Computed values

According to DFT-r2SCAN, Si substituting for P (site 5 of 6) in In2GaP3 in P3m1 (16.7% Si) has a lattice constant a of 4.073 Å, a lattice constant c of 20.26 Å, a mean distance from the doped site to its 4 nearest neighbours of 2.525 Å and a change in volume per atom of 1.406 %.